Simulation summary

TiIn3 in I4/mmm, tetragonal / optB88-vdW / DOS near E_F (about ±0.2 eV): 0.576 states/eV per atom / ⟨v_F⟩: 4.114 10⁵ m/s
Ta4WMo in P4/mmm, tetragonal / DFT (r2SCAN) / DOS near E_F (about ±0.2 eV): 0.930 states/eV per atom / polarization-averaged intraband plasma energy: 6.678 eV / bare in-plane plasma frequency ω_p,ab: 7.338 eV / ω_p ∥ c: 5.108 eV / direction-averaged ρλ: 6.802 10⁻¹⁶ Ω m² / resistivity–mean free path product in the basal plane: 5.603 10⁻¹⁶ Ω m²
Heusler MnCo2Sn, applied [110]–[001] shear of +1.12% / DFT-PBEsol / DOS near E_F (about ±0.2 eV): 0.331 states/eV per atom / ⟨v_F⟩: 5.296 10⁵ m/s / degree of spin polarisation around E_F: 82.00 % / maximum atom-resolved spin moment: 3.142 μB / energy relative to the unstrained structure: 0.613 meV atom⁻¹ / shearing stress (τ): 1.365 GPa; vs experimental value: unstrained MnCo2Sn (L2_1, Fm-3m): ordered moment 4 μB (for Mn)
Ba2Mg3Zn in R-3m, rhombohedral / HSEsol / DOS near E_F (about ±0.2 eV): 0.938 states/eV per atom
Zr2N in I41/amd, tetragonal / HSE12s+SOC / DOS near E_F (about ±0.2 eV): 0.337 states/eV per atom
BaCaSiBi in Pmmm, orthorhombic / PBEsol+D3(BJ) / DOS near E_F (about ±0.2 eV): 0.538 states/eV per atom / ⟨v_F⟩: 6.903 10⁵ m/s
Hf3VC4 in Pm-3m, cubic / DFT-PBEsol / DOS near E_F (about ±0.2 eV): 0.325 states/eV per atom / Voigt–Reuss–Hill shear modulus: 190.2 GPa / Young's modulus (Voigt–Reuss–Hill average): 458.6 GPa / single-crystal elastic constant C11: 553.0 GPa / single-crystal elastic constant C12: 112.6 GPa / single-crystal elastic constant C44: 172.5 GPa
Ti3S2Se4 in P-3m1, trigonal / r2SCAN+D3(BJ) / DOS near E_F (about ±0.2 eV): 0.201 states/eV per atom